Calculated properties

Task: estimate the PBE result for Ge3Si (space group P-4m2) (under uniaxial strain of +1% in the [001] direction).
Answer: softest optical mode frequency at q = 0 (negative if unstable) 82.36 1/cm

Task: estimate the PET-OMat-S+D3(BJ) (machine-learned potential) result for In7As3PSb3 (space group P1).
Answer: softest optical mode frequency at q = 0 (negative if unstable) 44.26 1/cm

Q: What does LDA give for CdZnO2 (space group P-4m2) (+2.4% (001) biaxial strain)?
A: The softest optical mode frequency at q = 0 (negative if unstable) is 101.1 1/cm.

Q: What does PET-OMAD-S (machine-learned potential) give for tantala (Ta2O5) (space group Cmmm) (+1.6% (001) biaxial strain)?
A: The softest optical mode frequency at q = 0 (negative if unstable) is -42.88 1/cm.

Q: What does PBE give for Cd2HgS3 (space group P3m1) (+1% (0001) biaxial strain)?
A: The softest optical mode frequency at q = 0 (negative if unstable) is 26.50 1/cm.

Q: What does PBEsol give for KNi2Se2 (space group I4/mmm) (+1% biaxial strain in the (001) plane)?
A: The softest optical mode frequency at q = 0 (negative if unstable) is 40.16 1/cm.

Task: estimate the PET-OMat-S (machine-learned potential) result for HfZrCN (space group P4/mmm).
Answer: softest optical mode frequency at q = 0 (negative if unstable) 181.6 1/cm

Task: estimate the SevenNet-0 (machine-learned potential) result for Ba6PtSnO2 (space group P4/mmm).
Answer: softest optical mode frequency at q = 0 (negative if unstable) -36.42 1/cm